Calculated properties

an extra Ca atom in hydrogenated amorphous silicon carbonitride (SiCN:H) with 21% H, charge +2, Fermi level at mid-gap, mean over cells' lowest sites by r²SCAN (remark: not checked against measurements; the glass is a bond-switching model; the guest binds to a flaw of the glass in some cells; the glass settled further in some cells) -> incorporation energy with respect to bulk Ca -1.86 eV, solution energy relative to a free Ca atom -3.96 eV